DFT results

BiAlO₄ (Cmmm), (100) surface, d_slab = 13.0 Å by DFT (PBEsol) -> surface energy γ 1.43 J m-2